First-principles data

BaNdMgTaO6 (No. 4)
functional: HSE06 hybrid DFT
remark: 4f levels left out
calculated least direct gap: 5.78 eV

KLiBa2Ag2Te6 (No. 59)
functional: r²SCAN+rVV10
least plasma energy over polarisations: 0.04 eV
ratio of the second-greatest to the greatest of the three principal plasma energies: 0.98
share of sunlight that a flat surface absorbs: 51 %
transmittance of daylight through a film 10 nm thick: 89 %
plasmonic quality −ε1/ε2 at 633 nm: 0.00
reflectance at 633 nm: 51 %

RuSeS (P213), temperature: 300, mass of: Ru, mass: 192.2
functional: Boltzmann equation in the hybrid HSE06, with Ru's mass set to 192.2
share of the lattice thermal conductivity that is tunnelling between modes at 300 K by the Boltzmann equation in HSE06, with one element's mass changed: 0.41 %
share of the heat-carrying phonons' scattering that is by four-phonon collisions at 300 K by the Boltzmann equation in HSE06, with one element's mass changed: 1.3 %
free path beyond which half of the heat is carried at 300 K by the Boltzmann equation in HSE06, with one element's mass changed: 215.2 nm
lattice thermal conductivity along a at 300 K by the Boltzmann equation in HSE06, with one element's mass changed: 31.73 W/(m K)
lattice thermal conductivity along b at 300 K by the Boltzmann equation in HSE06, with one element's mass changed: 31.73 W/(m K)
lattice thermal conductivity along c at 300 K by the Boltzmann equation in HSE06, with one element's mass changed: 31.73 W/(m K)

YGe3 (Cmcm), start: r²SCAN
functional: G0W0@r²SCAN
lifetime of electrons at 2 eV by G0W0: 14.5 fs
inelastic mean free path of electrons at 2 eV by G0W0: 9.6 nm
lifetime of holes at 2 eV by G0W0: 9.9 fs
inelastic mean free path of holes at 2 eV by G0W0: 5.6 nm
inelastic mean free path of electrons at 5 eV by G0W0: 1.4 nm